Simulation summary

ZrCoGe2 (space group Cmcm) / r2SCAN+rVV10 / crystal density 7.75 g/cm³ / E_hull (compound itself excluded from the hull) 137 meV/atom / E_coh per atom 5.19 eV atom⁻¹ / density of states at the Fermi level 0.45 per eV per atom
BaAuZn (space group P6₃/mmc, #194) / r2SCAN / crystal density 7.94 g/cm³ / E_hull (compound itself excluded from the hull) -2 meV/atom / E_coh per atom 2.90 eV atom⁻¹ / density of states at the Fermi level 0.71 per eV per atom
LiFe₂ (space group Fd3̄m, #227) / r2SCAN / crystal density 4.77 g/cm³ / E_hull (compound itself excluded from the hull) 358 meV/atom / E_coh per atom 3.28 eV atom⁻¹ / density of states at the Fermi level 0.75 per eV per atom
Cs₄V₂O₇ (space group C2/m, #12) / r2SCAN+rVV10 / crystal density 4.49 g/cm³ / E_hull (compound itself excluded from the hull) -13 meV/atom / E_coh per atom 5.04 eV atom⁻¹
YMg₂In₃ (space group Cmmm, #65) / r2SCAN / crystal density 5.66 g/cm³ / E_hull (compound itself excluded from the hull) 15 meV/atom / E_coh per atom 2.83 eV atom⁻¹ / density of states at the Fermi level 0.38 per eV per atom
Fe3Si (space group I-42m) / r2SCAN / crystal density 6.91 g/cm³ / E_hull (compound itself excluded from the hull) 71 meV/atom / E_coh per atom 4.81 eV atom⁻¹ / density of states at the Fermi level 0.57 per eV per atom [observed: Fe3Si (D0_3, Fm-3m): density 7.25 g/cm³ (from lattice parameters)]
GdS2 (space group P21/c) / r2SCAN / crystal density 5.91 g/cm³ / E_hull (compound itself excluded from the hull) 5 meV/atom / E_coh per atom 5.29 eV atom⁻¹ [observed: GdS2 (phase not stated): density 5.98 g/cm³ (x-ray)]
GaSiTe (space group R-3m) / r2SCAN / crystal density 4.53 g/cm³ / E_hull (compound itself excluded from the hull) 28 meV/atom / E_coh per atom 3.53 eV atom⁻¹
YWN₂ (space group P1̄, #2) / r2SCAN / crystal density 10.57 g/cm³ / E_coh per atom 6.47 eV atom⁻¹
BaGa₂As₂O₇ (space group Pnma, #62) / r2SCAN / crystal density 4.42 g/cm³ / E_hull (compound itself excluded from the hull) 3 meV/atom / E_coh per atom 4.80 eV atom⁻¹
Ho₃As₂S (space group Immm, #71) / r2SCAN+rVV10 / crystal density 8.28 g/cm³ / E_hull (compound itself excluded from the hull) -5 meV/atom / density of states at the Fermi level 0.23 per eV per atom
Li₂Ag₇Ga₃ (space group I4/mmm, #139) / r2SCAN / crystal density 8.43 g/cm³ / E_hull (compound itself excluded from the hull) 19 meV/atom / E_coh per atom 2.77 eV atom⁻¹ / density of states at the Fermi level 0.28 per eV per atom